Crystal	Space group	System	Method	Result
SnCd3S2Se2	#160	-	r2SCAN+rVV10	density of states within about 0.2 eV of the Fermi level 0.083 states/eV per atom
Ba2TiS2Te2	#139	lattice parameters set to Ba2ZrS2Te2 values	DFT (LDA)	density of states within about 0.2 eV of the Fermi level 0.291 states/eV per atom
Ti5W3	P4/mmm	-	vdW-DF-cx	density of states within about 0.2 eV of the Fermi level 1.587 states/eV per atom
BaAl2AgGe	#107	-	BLYP	density of states within about 0.2 eV of the Fermi level 0.261 states/eV per atom
ordered In0.25Al0.75P	#139	-	MS1	density of states within about 0.2 eV of the Fermi level 0.401 states/eV per atom
W2MoPt	#47	-	OFR2	density of states within about 0.2 eV of the Fermi level 0.806 states/eV per atom; mean Fermi velocity 4.202 10⁵ m/s
ZrZnGa2	#123	-	AM05	density of states within about 0.2 eV of the Fermi level 0.254 states/eV per atom; mean Fermi velocity 8.584 10⁵ m/s
Ba2ZrTaO6	#225	-	DFT (r2SCAN)	density of states within about 0.2 eV of the Fermi level 0.198 states/eV per atom; shear modulus (Hill average) 94.14 GPa; Young's modulus (Hill average) 240.1 GPa; elastic constant C11 341.8 GPa; elastic constant C12 95.85 GPa; elastic constant C44 78.65 GPa